compound; symmetry; observed; method; calculated density [g/cm^3]; energy above the convex hull of competing phases [meV/atom]; cohesive energy of the solid [eV per atom]
CaMg2Sb2; P-3m1; density = 3.95 g/cm³ (Al2CaSi2 type, direct density measurement); r²SCAN+rVV10; 3.92; -102; 3.17